Calculated properties

Crystal	Symmetry	Method	Modulus of rigidity [GPa]	Young's modulus E [GPa]	Poisson's ratio (μ)	Mass density [g/cc]	Bulk modulus of elasticity [GPa]	Universal anisotropy index A^U
AgPdIO₆	P3̄1c	DFT (r2SCAN)	32.2	86.4	0.34	6.20	72.9	2.6